Calculated properties

## clean TiN(100), surface Ti atom (bonded to 5 N, and to F of the adsorbate; level with the adsorbate-free surface's top heavy atom; Ti-N 2.08 to 2.18 Å, Ti-adsorbate F 2.07 Å; one of 2 alike) beside intact adsorbed WF6, surface concentration Γ = 0.86 nm⁻²
RPBE ΔSCF on r2SCAN+rVV10 geometries results
remark: its lab check passed, but had no case like this
core-level Ti 2p3/2 binding-energy shift (relative to the substrate's own line): 0.09 eV

## Ru growth on Ru(0001) by thermal ALD, half-cycle A: RuO4, half-cycle B: (CH3)3CNH2, doses: 10 Pa for 2 s then 100 Pa for 10 s, with 5 s purges
a mean-field microkinetic model on RPBE//rev-vdW-DF2 (worse than guessing on published processes) results
remark: this model missed its lab check; no growth of Ru, with solid RuO2 favoured; that may be false, as this functional puts deposition too far uphill
net Ru growth per cycle (200 °C): 0.00 atoms/nm²
net Ru growth per cycle (300 °C): 0.00 atoms/nm²

## SiH3N(CH3)2 on Mo(111)
rev-vdW-DF2 results
remark: this method missed its lab check on binding energies; some starts fell apart, so it may be short-lived
harmonic free energy of adsorption at 10 Pa (200 °C): -0.96 eV
harmonic free energy of adsorption at 10 Pa (300 °C): -0.68 eV
harmonic free energy of adsorption at 10 Pa (400 °C): -0.40 eV

## reaction HCl* → Cl* + H* on Al/Sc-terminated Al3Sc(111) precovered with 8.6 Cl per nm², supercell area of 1.16 nm²
r2SCAN+rVV10//rev-vdW-DF2 results
remark: not checked against measurements
reaction energy (each species adsorbed separately): -1.60 eV